compound & space group & lab value & method & remark & result \\
\hline
CrCo2Zn & P4/mmm & - & r2SCAN meta-GGA & - & real part of the dielectric constant at a wavelength of 633 nm 6.0; imaginary part of the dielectric function at 633 nm 34 \\
LaMgIn & P$\bar{6}$2m & - & r2SCAN meta-GGA & - & n(La 5d) per atom summed over filled states 2.2; occupied La 5d band center relative to the Fermi level -1.66 eV; n(La 4f) per atom summed over filled states 0.1; occupied La 4f band center relative to the Fermi level -1.03 eV; n(In 5s) per atom summed over filled states 1.3; occupied In 5s band center relative to the Fermi level -5.59 eV \\
Rb$_{3}$In$_{3}$RhO$_{8}$ & R$\bar{3}$m & - & HSE06 hybrid DFT & - & theoretical VBM–CBM gap 1.47 eV \\
ordered AlSb$_{0.125}$As$_{0.875}$ & F$\bar{4}$3m & - & r2SCAN meta-GGA & - & principal EFG component V$_{zz}$ at the Sb site 0.00 ×10²¹ V/m² \\
SrCa$_{3}$Ti$_{4}$O$_{12}$ & Pm & - & r2SCAN meta-GGA & - & shear modulus G 89.6 GPa; E 227 GPa; lateral contraction ratio ν 0.27; crystal density 4.32 g/cm^3; bulk modulus of elasticity 161 GPa; universal anisotropy factor A$_{U}$ 0.22 \\
WNiPd$_{4}$ & C2/c & - & r2SCAN meta-GGA & - & Fermi-level DOS projected onto W 5d orbitals (per eV per W atom) 1.33; Fermi-level DOS projected onto Ni 3d orbitals (per eV per Ni atom) 1.40; Fermi-level DOS projected onto Pd 4d orbitals (per eV per Pd atom) 0.40 \\
MnIBr2 & Cm & - & r2SCAN+U+rVV10 & - & magnitude of the spin contribution to the manganese magnetic moment in the presence of SOC 4.21 Bohr magnetons; magnitude of the spin contribution to the iodine magnetic moment in the presence of SOC 0.24 Bohr magnetons; total m$_{s}$ (with SOC) 4.06 μB per formula unit \\
CdZnS2 & P-4m2 & - & r2SCAN shifted to the HSE06 gap & - & theoretical optical absorption onset relative to E$_{g}$ 0.04 eV; direct absorption onset at α = 10 μm⁻¹ 3.80 eV; direct optical absorption coefficient α at λ = 589 nm 0.00 per μm; ideal solar cell efficiency for a 0.5 μm thick absorber with direct absorption only 10.6 % \\
Sc$_{3}$Ir$_{2}$In$_{3}$ & P$\bar{6}$2m & - & r2SCAN meta-GGA & metallic, and in good metals electrons carry most of the heat & κ$_{e}$ (Wiedemann–Franz, 300 K) 30 W/mK; ratio of bulk to shear moduli (K/G) 2.23; longitudinal sound velocity 4.40 km/s; speed of sound (transverse waves) 2.33 km/s; mean acoustic wave velocity 2.61 km/s; Debye temperature θ$_{D}$ 287 K; minimum lattice thermal conductivity κ$_{min}$ 0.69 W/mK \\
Mg$_{4}$PdZn$_{3}$ & P4/mmm & - & r2SCAN meta-GGA & - & B$_{0}$ 66 GPa \\
CoSc$_{2}$O$_{4}$ & Fd$\bar{3}$m & - & r2SCAN+U & - & ratio of bulk to shear moduli (K/G) 2.19; longitudinal sound velocity 7.92 km/s; speed of sound (transverse waves) 4.22 km/s; mean acoustic wave velocity 4.71 km/s; Debye temperature θ$_{D}$ 614 K; minimum lattice thermal conductivity κ$_{min}$ 1.7 W/mK \\
CaYbNi$_{4}$Ge$_{2}$ & P$\bar{6}$m2 & - & r2SCAN meta-GGA & - & distance between the nearest nickel and germanium atoms 2.37 Å; distance between the nearest ytterbium and nickel atoms 2.75 Å; distance between the nearest calcium and nickel atoms 2.86 Å \\
CoP & Cmc2$_{1}$ & CoP (rhomb, Pnma): formation enthalpy = -125.5 kJ/mol (298 K) & r2SCAN meta-GGA & - & ΔH$_{f}$ -0.46 eV per atom \\
AuTiS$_{2}$ & P6$_{3}$/mmc & - & r2SCAN shifted to the HSE06 gap & - & theoretical optical absorption onset relative to E$_{g}$ 0.00 eV; direct absorption onset at α = 10 μm⁻¹ 0.74 eV; ideal solar cell efficiency for a 0.5 μm thick absorber with direct absorption only 9.2 % \\
FeNi12Sb3 & P4/mmm & - & r2SCAN meta-GGA & - & ρλ along the worst axis 18.2 ×10⁻¹⁶ Ω m²; spin polarization of the current 47 % \\
SrNiZn & P$\bar{6}$m2 & - & r2SCAN meta-GGA & - & 450 nm reflectance 60 %; 550 nm reflectance 54 %; 633 nm reflectance 57 %; 650 nm reflectance 57 % \\
Er2Co3Ge5 & C2/c & - & r2SCAN meta-GGA & - & elastic constant C$_{11}$ 202 GPa; elastic constant C$_{12}$ 121 GPa; elastic constant C$_{13}$ 77.5 GPa; elastic constant C$_{22}$ 196 GPa; elastic constant C$_{23}$ 79.1 GPa; elastic constant C$_{33}$ 203 GPa \\
Ca$_{8}$LaPd$_{6}$ & R$\bar{3}$ & - & r2SCAN meta-GGA & - & 450 nm reflectance 39 %; 550 nm reflectance 52 %; 633 nm reflectance 58 %; 650 nm reflectance 58 % \\
Rb$_{3}$Np(PO$_{4}$)$_{2}$ & C2/m & - & r2SCAN meta-GGA & - & CB effective mass m$_{e}$* at 12° from the a* direction 13 mₑ; electron effective mass along b 15 mₑ; effective mass m$_{n}$* for electrons 12° away from the c axis 26 mₑ \\
Zr3NiIrPtAl3 & P-6 & - & r2SCAN meta-GGA & - & mean imaginary part of the interband dielectric function from 800 to 2500 nm 29 \\
KTlBaCl$_{6}$ & P$\bar{3}$1c & - & r2SCAN+rVV10 & - & ΔH$_{f}$ -1.89 eV per atom \\
PdPtB & Pmn2$_{1}$ & - & r2SCAN meta-GGA & - & magnitude of C$_{Q}$(B) 0.457 MHz; highest zero-field quadrupole resonance frequency of the B nuclei 0.263 MHz \\
YAu$_{2}$Si & Pnma & - & r2SCAN meta-GGA & metallic, and in good metals electrons carry most of the heat & ratio of bulk to shear moduli (K/G) 2.34; longitudinal sound velocity 4.14 km/s; speed of sound (transverse waves) 2.16 km/s; mean acoustic wave velocity 2.42 km/s; Debye temperature θ$_{D}$ 269 K; minimum lattice thermal conductivity κ$_{min}$ 0.66 W/mK \\
Sr2SnSe4 & P21/c & - & r2SCAN+rVV10 & - & average QTAIM atomic volume of Sr 20.2 Å³; average QTAIM atomic volume of Sn 20.2 Å³; average QTAIM atomic volume of Se 36.3 Å³ \\
KCu7S4 & P1 & - & HSE06 hybrid DFT & - & theoretical VBM–CBM gap 1.46 eV \\
Rb$_{2}$HfCl$_{4}$F$_{2}$ & C2/m & - & r2SCAN+rVV10 & - & average electron effective mass 2.20 mₑ \\
CuHgNiF$_{6}$ & P4$_{2}$nm & - & r2SCAN+U & - & Cu atomic magnetic moment μ(Cu) -0.81 Bohr magnetons; Ni atomic magnetic moment μ(Ni) 1.73 Bohr magnetons \\
Hf$_{2}$Ga$_{2}$Al & C2/m & - & r2SCAN meta-GGA & - & unscreened Drude plasma frequency ħω_p 3.47 eV; minimum unscreened plasma energy over polarizations 2.71 eV; first (lowest) plasmon energy 16.58 eV; solar absorptivity of the opaque material 46 %; light transmittance τ$_{v}$ of a 10 nm layer 23 %; width of the hyperbolic region 0.00 eV \\
Sc$_{2}$PtAu & Pmc2$_{1}$ & - & r2SCAN meta-GGA & - & 450 nm reflectance 43 %; 550 nm reflectance 48 %; 633 nm reflectance 48 %; 650 nm reflectance 48 % \\
Ca$_{2}$FeO$_{3}$Br & P4/nmm & - & r2SCAN+U+rVV10 & - & n(Fe 3d) per atom summed over filled states 5.7; centroid of the occupied Fe 3d PDOS (E$_{VBM}$ = 0) -5.30 eV; n(O 2p) per atom summed over filled states 5.3; centroid of the occupied O 2p PDOS (E$_{VBM}$ = 0) -2.57 eV; n(Br 4p) per atom summed over filled states 5.7; centroid of the occupied Br 4p PDOS (E$_{VBM}$ = 0) -2.13 eV \\
Zr2Zn3 & P4/mbm & - & r2SCAN meta-GGA & - & 450 nm reflectance 50 %; 550 nm reflectance 61 %; 633 nm reflectance 58 %; 650 nm reflectance 58 % \\
La$_{4}$Cu$_{6}$MnS$_{10}$ & P$\bar{1}$ & - & r2SCAN meta-GGA & - & ∂E$_{g}$/∂p -3.5 meV/GPa; theoretical V(dE_g/dV) 0.27 eV; theoretical slope of the minimum direct gap vs. ln(V/V$_{0}$) -0.41 eV; d ln M/d ln V 0.06; bulk modulus of elasticity 78.0 GPa \\